crystal, symmetry, case, theory, remark, result
reduced-density amorphous InGaZnO4 (ρ = 4.75 g cm⁻³), -, "Zn atom (neighbours O at 1.90, 1.91 and 1.97 Å; H at 1.78 Å; nearest metal Zn at 2.78 Å; 1.78 Å from the defect) at an O vacancy holding one H (charge +1; as H on metal; the missing O was bonded to 1 In and 3 Zn; nearest metals Zn at 1.9 Å, In at 1.9 Å, Zn at 2.0 Å, Zn at 3.1 Å and Zn at 3.2 Å)", HSE06 on r2SCAN geometries, such values missed their lab check; a learned potential made the glass, ⁶⁷Zn quadrupole coupling constant (C_Q) 25.9 MHz; quadrupolar asymmetry parameter ηQ 0.49
"initially bare Ru(0001), after adsorbing 15.9 Br per nm²", -, "reaction HBr(g) → Br(surface) + 1/2 H2(g), 0.76 nm² cell", r2SCAN+rVV10, "this method missed its lab check; a rebuilt layer, which a real surface needn't reach", mean energy of reaction for building up this coverage from zero -0.76 eV
alpha-quartz SiO2, P3221, "B on Si's site next to Ga on Si's site, charge -1, spin 1/2, about C1 symmetry, nucleus: Si with 4 O at 1.60 to 1.62 Å, 3.56 Å from the atom with the most spin", DD-PBE0 on HSE06 geometries, the isotropic part lacks core polarization, ²⁹Si isotropic hyperfine coupling constant 0.97 MHz; ²⁹Si anisotropic hyperfine parameter b (with A∥ = a + 2b) -0.46 MHz